We ran DFT-r2SCAN on the (10-14) Hf3CoIrCuInSb2 surface (space group P3m1) (ISPIN = 1) (remark: may be polar) and found that its surface energy σ is 1.84 J/m2. When the (1 1 2) face of Sr-Ca-Cu-Al compound SrCaCu2Al (space group Imm2) is calculated with DFT-r2SCAN, the surface energy σ is 0.78 J/m2. We ran DFT-PBEsol on the (11-20) surface of La3Mg3Ni2Ag (space group P-62m) (another cut, no spin) and found that its surface energy σ is 0.97 J/m2. When the (2 1 1) face of barium technetium oxide BaTcO3 (space group Pm-3m) is calculated with DFT-r2SCAN, the surface energy σ is 1.49 J/m2. When the (1 0 -1) La7Mg5Hf3TaO24 surface (space group P1) is calculated with DFT-r2SCAN, the surface energy σ is 1.31 J/m2. When the (310) surface of LiRh4In5 (space group P4/m) is calculated with r2SCAN+rVV10, the surface energy σ is 1.31 J/m2. When the (130) surface of CuGa15As15At (space group Cm) is calculated with DFT-r2SCAN, the surface energy σ is 0.52 J/m2. When the (1 0 1) Ag5Bi4Se4S5 surface (space group I4/mmm) is calculated with r2SCAN+rVV10, the surface energy σ is 0.54 J/m2. We ran DFT-r2SCAN on the (0 0 1) face of titanium niobium gallium germanide Ti3NbGaGe7 (space group Pmm2) and found that its surface energy σ is 1.18 J/m2. When the (1 1 0) face of iron rhenium oxide FeReO5 (space group Cc) is calculated with r2SCAN+U+rVV10 (remark: perhaps lowered by a distortion), the surface energy σ is 0.48 J/m2. We ran DFT-r2SCAN on the (110) surface of Re2GaAlSi2 (space group P4mm) and found that its surface energy σ is 2.26 J/m2. When the (1 1 2) face of zirconium aluminum silicide ZrAl2Si (space group I4/mmm) is calculated with DFT-r2SCAN, the surface energy σ is 1.23 J/m2. When the (0001) Sr3P2O surface (space group R-3c) is calculated with DFT-r2SCAN, the surface energy σ is 0.75 J/m2. When the (1 0 0) face of scandium zirconium sulfide Sc2ZrS4 (space group I4/mmm) is calculated with DFT-r2SCAN, the surface energy σ is 0.58 J/m2. We ran DFT-r2SCAN on the (1 0 3) face of magnesium indium sulfide MgIn2S4 (space group I-42m) and found that its surface energy σ is 0.57 J/m2. We ran DFT-r2SCAN on the (1 1 0) SiSe2 surface (space group I-43m) and found that its surface energy σ is 0.41 J/m2. We ran DFT-r2SCAN on the (110) surface of BaLaAlTiO6 (space group P4mm) and found that its surface energy σ is 1.31 J/m2. When the (1 0 0) face of calcium scandium oxide Ca2Sc2O5 (space group Pnma) is calculated with r2SCAN+rVV10, the surface energy σ is 1.58 J/m2. When the (2 1 1) face of Ti-Ru compound TiRu3 (space group Pm-3m) is calculated with DFT-r2SCAN, the surface energy σ is 2.59 J/m2. When the (001) surface of Cu2MgSiTe3S (space group Cm) is calculated with r2SCAN+rVV10, the surface energy σ is 0.46 J/m2. When the (10-14) NiZr2N2Se2 surface (space group R-3m) is calculated with DFT-r2SCAN, the surface energy σ is 1.05 J/m2. When the (0 0 1) face of titanium platinum aluminum antimonide Ti2Pt2AlSb (space group P-4m2) is calculated with DFT-r2SCAN (remark: may be polar), the surface energy σ is 1.72 J/m2. When the (0 0 1) K2NbO3F surface (space group I4mm) is calculated with DFT-r2SCAN, the surface energy σ is 0.21 J/m2. We ran DFT-r2SCAN on the (112) surface of ZnGa2GeN4 (space group I-42m) (remark: may be polar) and found that its surface energy σ is 2.51 J/m2. We ran DFT-r2SCAN on the (111) surface of Cu3AuH (space group Pm-3m) and found that its surface energy σ is 0.65 J/m2. When the (2 2 1) face of Sc-W-Al compound Sc2WAl3 (space group P4_332) is calculated with DFT-r2SCAN, the surface energy σ is 1.69 J/m2. When the (11-21) surface of Ir4Cu2Ga9 (space group P31m) is calculated with DFT-r2SCAN, the surface energy σ is 1.19 J/m2. When the (0 0 1) ZrSi2-type HfGe2 surface is calculated with DFT-r2SCAN, the surface energy σ is 1.16 J/m2. We ran DFT-r2SCAN on the (1 1 -1) face of platinum copper germanide Pt14CuGe (space group P2/m) and found that its surface energy σ is 1.78 J/m2. When the (11-22) face of calcium iridium copper arsenide Ca6IrCu5As6 (space group P-62m) is calculated with DFT-r2SCAN, the surface energy σ is 0.95 J/m2. When the (2 0 1) SrHgCd2GeS6 surface (space group Cc) is calculated with DFT-r2SCAN, the surface energy σ is 0.39 J/m2. We ran DFT-r2SCAN on the (10-11) surface of WMoB8 (space group P-6m2) and found that its surface energy σ is 3.01 J/m2.